* loss of one O atom from adsorbed MoO2I2 to the Mo(321) surface, leaving MoOI2* and O*, at a boron precoverage of 16.2 atoms per nm², 1.11 nm² cell: harmonic transition-state theory on r2SCAN+rVV10//rev-vdW-DF2 (remark: the same calculation in rev-vdW-DF2 missed its lab check on clean surfaces' barriers; it may split as it lands; the saddle has no imaginary mode on a rigid slab; the surface itself rearranges; the search may have missed a lower arrangement of the layer; may be too fast, as any rise to the separated fragments isn't counted) log10 of the forward rate constant in s⁻¹ (200 °C) 1.2, log10 of the forward rate constant in s⁻¹ (300 °C) 3.2, log10 of the forward rate constant in s⁻¹ (400 °C) 4.6
* the reaction Rh(acac)* + O* → Rh* + CH3C(O)2CHC(CH3)O* on Rh(100), acac: acetylacetonate: harmonic transition-state theory on r2SCAN+rVV10//rev-vdW-DF2 (remark: the same calculation in rev-vdW-DF2 missed its lab check on barriers) log10 of the forward rate constant in s⁻¹ (200 °C, per site at unit coverages) -4.6, log10 of the forward rate constant in s⁻¹ (300 °C, per site at unit coverages) -1.6, log10 of the forward rate constant in s⁻¹ (400 °C, per site at unit coverages) 0.5, log10 of the backward rate constant in s⁻¹ (300 °C, per site at unit coverages) 6.1
* reaction Ru(cod)(CO)3* → Ru(cyclo[CCH2CH2CHCHCH2CH2CH])(CO)3* + H* on Ru(0001) precovered with 10.1 H per nm², 1.59 nm² cell, cod: 1,5-cyclooctadiene: harmonic transition-state theory on rev-vdW-DF2 (remark: this method missed its lab check on clean surfaces' barriers; a bond is so stretched that an adsorbate may be little more than its pieces; a ligand is bound by another atom than usual; the barrier may be far too high, as the path may not begin at the reactant's lowest pose; the search may have missed a lower arrangement of the layer; only an estimate, as no saddle converged; may be too fast, as any rise to the separated fragments isn't counted) log10 of the forward rate constant in s⁻¹ (200 °C) 9.9, log10 of the forward rate constant in s⁻¹ (300 °C) 10.5, log10 of the forward rate constant in s⁻¹ (400 °C) 10.9
* reaction Ir(Me-amd)(CO)2* → Ir(Me-amd)(CO)* + CO* on Ir(111) precovered with 1.9 Me-amd per nm², 1.61 nm² cell, Me-amd: N,N'-dimethylacetamidinate: harmonic transition-state theory on r2SCAN+rVV10//rev-vdW-DF2 (remark: the same calculation in rev-vdW-DF2 missed its lab check on clean surfaces' barriers; may be too fast, as any rise to the separated fragments isn't counted) log10 of the forward rate constant in s⁻¹ (200 °C) 11.6, log10 of the forward rate constant in s⁻¹ (300 °C) 11.8, log10 of the forward rate constant in s⁻¹ (400 °C) 11.9, log10 of the reaction probability per collision from the gas (300 °C, if the layer doesn't block it) 0.0
* reaction chd* → cyclo[CH2CHCHCHCHCH]* + H* on Si/Ti-terminated C54-TiSi2(131) (axes a < b < c), chd: 1,3-cyclohexadiene: harmonic transition-state theory on rev-vdW-DF2 (remark: this method missed its lab check on barriers) log10 of the forward rate constant in s⁻¹ (200 °C) 7.9, log10 of the forward rate constant in s⁻¹ (300 °C) 8.7, log10 of the forward rate constant in s⁻¹ (400 °C) 9.3, log10 of the backward rate constant in s⁻¹ (300 °C, per site at unit coverages) 9.2, log10 of the reaction probability per collision from the gas (300 °C) 0.0